First-principles data

r2SCAN+rVV10//rev-vdW-DF2 gives H stripping from AlH3(N(CH3)3)* to AlH2(N(CH3)3)* + H* on Mo(110) precovered with 10.7 F per nm² (1.12 nm² cell) (remark: the same calculation in rev-vdW-DF2 missed its lab check on clean surfaces' barriers; the layer has a lower arrangement that the search missed; the layer rearranges into a higher form than its reference, and a lower one may exist) an apparent activation barrier, referenced to the gas-phase reactant of -3.64 eV and a change in transition-state energy from the clean surface, with both energies relative to the gas of 0.24 eV.
RPBE//rev-vdW-DF2 gives the reaction N2H4* → NH2NH* + H* on Ru(10-15) precovered with 1.8 (Cp) per nm² (1.69 nm² cell) (remark: any barrier to entering the layer is left out) an apparent activation barrier, referenced to the gas-phase reactant of 0.02 eV.